First-principles data

CdHgTe2 (P3121), Sb substituting for Hg, 1 in 9 / PET-OMat-S+D3(BJ) (machine-learned potential) / substitution energy 0.6 eV